First-principles data

According to HSE06 on r2SCAN geometries, a Ga atom (bonded to 4 O; 2.94 Å from the defect) at interstitial H (charge -1; as H on metal; nearest metals Ga at 1.6 Å, In at 2.0 Å, Ga at 2.9 Å, Ga at 3.1 Å and Ga at 3.1 Å) in a-InGaZnO4 at a low density of 5.24 g/cm³ (remark: such values missed their lab check; a learned potential made the glass; usually not the lowest form at this charge) has a gallium-71 quadrupolar coupling C_Q of -21.0 MHz.